{"formula": "In3Ga2P4As", "sg": "Cm, No. 8", "case": "Sn_Ga center (site 2 of 2), substitution level 1/6", "xc": "BEEF-vdW", "remark": "doubtful: it includes the strain energy of another functional's geometry", "substitution energy [eV]": 1.05}
{"formula": "MgCuIn4", "sg": "I4/mcm, No. 140", "case": "Cd_Mg center, substitution level 1/4", "xc": "hybrid DFT (HSE06)", "substitution energy [eV]": 0.23}
{"formula": "TiV3In2", "sg": "Amm2", "xc": "hybrid DFT (HSE06)", "density of states within about 0.4 eV of the Fermi level [states/eV per atom]": 0.621, "shear modulus (Hill average) [GPa]": 73.00, "Young's modulus (Hill average) [GPa]": 186.1, "energy of mixing from V2In and Ti2In in the I4/mmm structure [meV/atom]": 67.11, "Poisson's ratio (Hill average)": 0.275, "longitudinal speed of sound in a polycrystal [km/s]": 5.674}
{"formula": "Li2Ni13Au5", "sg": "I-4, No. 82", "case": "distant pair", "xc": "DFT (r2SCAN)", "density of states within about 0.4 eV of the Fermi level [states/eV per atom]": 0.944, "spin polarisation near the Fermi level [%]": -67.17, "net spin moment of the cell [μB]": 8.548, "largest spin moment on one atom [μB]": 0.723}
{"formula": "Mg3Ir2RhIn3", "sg": "P-62m, No. 189", "case": "(10-10)-oriented surface, 13.2 Å slab", "xc": "SevenNet-0 (machine-learned potential)", "surface energy [J/m2]": 1.06}
{"formula": "LaSnSe", "sg": "P4/nmm, No. 129", "case": "neutral Sn_La center, 24-atom supercell", "xc": "rev-vdW-DF2", "density of states within about 0.4 eV of the Fermi level [states/eV per atom]": 0.486}
{"formula": "PdPt11Te6", "sg": "P1", "case": "far pair", "xc": "r2SCAN+SOC", "density of states within about 0.4 eV of the Fermi level [states/eV per atom]": 0.444}
{"formula": "Ni3Ge", "sg": "P6_3/mmc, No. 194", "case": "neutral Ni_Ge center, supercell of 24 atoms, under nickel-rich conditions", "xc": "TM", "remark": "doubtful: it includes the strain energy of another functional's geometry", "defect formation energy [eV]": 0.41}